First-principles data

DFT (PBEsol) predicts that TaCo<sub>4</sub>Al<sub>3</sub> (#139) has a density of states within about 0.4 eV of the Fermi level of 0.487 states/eV per atom, a spin polarisation near the Fermi level of 27.84 % and a largest spin moment on one atom of 0.599 μB. r²SCAN+rVV10 predicts that YRuPbSi (#11) has a density of states within about 0.4 eV of the Fermi level of 0.348 states/eV per atom. r2SCAN meta-GGA predicts that AuTi₄N₃ (No. 194) has a density of states within about 0.4 eV of the Fermi level of 0.434 states/eV per atom. HSE06 hybrid DFT predicts that the B<sub>N</sub> defect (next to 3 Hf and 3 Nb) in HfNbN<sub>2</sub> (#187) (substituted fraction x = 1/24) has a density of states within about 0.4 eV of the Fermi level of 0.213 states/eV per atom. DFT (PBEsol) predicts that the V<sub>Hf</sub> (q = 0) defect in HfTa<sub>5</sub>C<sub>6</sub> (#164) (calculated in a cell of 48 atoms) has a density of states within about 0.4 eV of the Fermi level of 0.290 states/eV per atom. TPSS gives a neutral Sc-on-Sn antisite in MgSc2Sn2 (P4/mbm) (30-atom cell) a density of states within about 0.4 eV of the Fermi level of 0.667 states/eV per atom. r2SCAN meta-GGA predicts that the N<sub>C</sub> defect in V<sub>3</sub>AlC<sub>2</sub> (#194) (substituted fraction x = 1/16) has a density of states within about 0.4 eV of the Fermi level of 0.492 states/eV per atom. HSE06 hybrid DFT predicts that the Hf<sub>Ti</sub> defect in Ti<sub>2</sub>RuAu (#123) (substituted fraction x = 1/16) has a density of states within about 0.4 eV of the Fermi level of 0.593 states/eV per atom. rVV10 predicts that the V<sub>Se</sub> (q = 0) defect (site 1 of 8) in Zr<sub>2</sub>SnPtSe<sub>8</sub> (#156) (calculated in a cell of 36 atoms) has a density of states within about 0.4 eV of the Fermi level of 0.342 states/eV per atom. HSE06 hybrid DFT predicts that the Sb<sub>Sn</sub> defect (site 3 of 3) in ordered Sn<sub>0.375</sub>Ge<sub>0.625</sub> (#8) (substituted fraction x = 1/12) has a density of states within about 0.4 eV of the Fermi level of 0.145 states/eV per atom. r²SCAN+SOC gives the Te<sub>Pt</sub> (q = 0) defect (next to 3 Se and 3 Te) in PtSeTe (#164) (calculated in a cell of 36 atoms) a density of states within about 0.4 eV of the Fermi level of 0.340 states/eV per atom. r2SCAN meta-GGA predicts that Hf4CoBi2 (C2/c) has a density of states within about 0.4 eV of the Fermi level of 0.682 states/eV per atom. DFT (PBEsol) gives a neutral N vacancy in Hf3MnN (Cmcm) (30-atom cell) a density of states within about 0.4 eV of the Fermi level of 0.848 states/eV per atom. r2SCAN meta-GGA predicts that the Nb<sub>Ta</sub> defect (next to 7 Al, 5 Cu, 1 Ta and 3 W) in Ta<sub>3</sub>WCu<sub>4</sub>Al<sub>4</sub> (#8) (substituted fraction x = 1/9) has a density of states within about 0.4 eV of the Fermi level of 0.384 states/eV per atom. optB86b-vdW gives Sc2CoAl8 (P4/mmm) a density of states within about 0.4 eV of the Fermi level of 0.331 states/eV per atom. HSE06 hybrid DFT predicts that HfAuAg (#129) has a density of states within about 0.4 eV of the Fermi level of 0.346 states/eV per atom. HSE06 hybrid DFT predicts that Y substituting for La in La2Pd4ZnAl3 (C222) (1 in 8) (remark: doubtful: it relaxed to a cell whose proportions differ from the given one's by over 8%) has a density of states within about 0.4 eV of the Fermi level of 0.444 states/eV per atom. DFT (PBEsol) predicts that the V<sub>C</sub> (q = 0) defect (site 2 of 2) in Nb<sub>2</sub>CN (#187) (calculated in a cell of 48 atoms) has a density of states within about 0.4 eV of the Fermi level of 0.442 states/eV per atom. HSE06 hybrid DFT gives hP12-tungsten diboride (#194) a density of states within about 0.4 eV of the Fermi level of 0.226 states/eV per atom. HISS gives the Ga<sub>Ge</sub> defect (3-fold site) in Ca<sub>3</sub>Ag<sub>2</sub>Ge<sub>4</sub> (#12) (substituted fraction x = 1/12) a density of states within about 0.4 eV of the Fermi level of 0.294 states/eV per atom. TASK predicts that I substituting for Se (site 5 of 6) in TaW3S2Se6 (Pm) (1 in 12) has a density of states within about 0.4 eV of the Fermi level of 0.284 states/eV per atom. DFT (PBEsol) predicts that Ni<sub>3</sub>Au<sub>2</sub>CuSn<sub>6</sub> (#162) has a density of states within about 0.4 eV of the Fermi level of 0.431 states/eV per atom, a shear modulus (Hill average) of 42.85 GPa, a Young's modulus (Hill average) of 114.1 GPa, an elastic constant C11 of 154.2 GPa, an elastic constant C12 of 92.48 GPa and an elastic constant C13 of 85.99 GPa. HISS+SOC predicts that BaAlAsPO<sub>8</sub> (#156) has a density of states within about 0.4 eV of the Fermi level of 0.431 states/eV per atom. r2SCAN meta-GGA gives the V<sub>Zn</sub> (q = 0) defect in IrZnGa<sub>4</sub> (#140) (calculated in a cell of 24 atoms) a density of states within about 0.4 eV of the Fermi level of 0.384 states/eV per atom.